Simulation summary

* Mg5BeSb2N2 in P4/mmm: HSE06 calculated bandgap 0.67 eV